{"formula": "NaBa2MnH6", "sg": "Fm-3m", "xc": "PBE", "net spin moment [μB per atom]": 0.00}
{"formula": "LaAuSn", "sg": "Pnma", "xc": "r2SCAN", "net spin moment [μB per atom]": 0.00}
{"formula": "MgHf2TaN5", "sg": "Cm", "xc": "r2SCAN+rVV10", "net spin moment [μB per atom]": 0.00}
{"formula": "ZnGa3AsTe4", "sg": "P1", "xc": "r2SCAN", "net spin moment [μB per atom]": 0.00}
{"formula": "Ca5Sb2Te3Cl10", "sg": "R-3m", "xc": "r2SCAN+rVV10", "net spin moment [μB per atom]": 0.00}
{"formula": "YPtIn", "sg": "Pnma", "xc": "PBE", "net spin moment [μB per atom]": 0.00}
{"formula": "(NHCl2)(Cl2)", "sg": "P-1", "xc": "r2SCAN+D4", "net spin moment [μB per atom]": 0.00}
{"formula": "Ag2HgO2", "sg": "P41212", "xc": "r2SCAN", "net spin moment [μB per atom]": 0.00}
{"formula": "La3Ni8", "sg": "P-4m2", "xc": "r2SCAN", "net spin moment [μB per atom]": 0.00}
{"formula": "Sr4PbFe3O12", "sg": "Im-3", "xc": "PBE", "net spin moment [μB per atom]": 0.60}
{"formula": "La2Pt4Ge3P", "sg": "P4mm", "xc": "r2SCAN", "net spin moment [μB per atom]": 0.00}
{"formula": "Sc2Ni3Si", "sg": "P63/mmc", "xc": "r2SCAN", "net spin moment [μB per atom]": 0.00}
{"formula": "indium antimonide-I", "xc": "r2SCAN", "net spin moment [μB per atom]": 0.00}
{"formula": "Li2Mn2O5", "sg": "P-1", "xc": "r2SCAN", "net spin moment [μB per atom]": 0.00}
{"formula": "CsK2Bi", "sg": "P63mc", "xc": "r2SCAN+rVV10", "net spin moment [μB per atom]": 0.00}
{"formula": "NaGaSe2", "sg": "Pna21", "xc": "PBE", "net spin moment [μB per atom]": 0.00}